DFT results

Calculations on N$_2$H$_4$ adsorbed on NH$_2$/NH$_3$-terminated GaN(0001), 3 NH$_2$ and 1 NH$_3$ per 4 top Ga atoms (coverage 0.95 × 10¹⁴ cm⁻², molecular state) with RPBE-D3//r²SCAN+rVV10 (remark: not checked against measurements; the slab has an unscreened polarization field) yield an E$_{ad}$ (negative values indicate attraction to the surface) of -0.34 eV. With optB88-vdW//rev-vdW-DF2, we obtain for Al(EtCp) adsorbed on Al/Ru-terminated RuAl(110) (remark: the same calculation in rev-vdW-DF2 missed its lab check) an adsorption energy, with more negative values meaning stronger binding of -3.20 eV and a reaction energy of formation from solid aluminum, gaseous CH$_4$ and gaseous H$_2$ of 4.52 eV. Calculations on Al(CH3CH(CH2)CH3)2(acac) adsorbed on Al/Cu-terminated η2-CuAl(001) (axes b < c < a) (acac: acetylacetonate) with optB88-vdW//rev-vdW-DF2 (remark: the same calculation in rev-vdW-DF2 missed its lab check) yield an adsorption energy, with more negative values meaning stronger binding of -2.74 eV and an E$_f$ (vs. Al(s), CH$_4$(g), H$_2$O(g), H$_2$(g)) of 5.39 eV. Calculations on pyrrole adsorbed on bare monoclinic ZrO2(-111) (coverage 0.75 × 10¹⁴ cm⁻², molecular state) with r²SCAN+rVV10 yield an E$_{ad}$ (negative values indicate attraction to the surface) of -1.28 eV.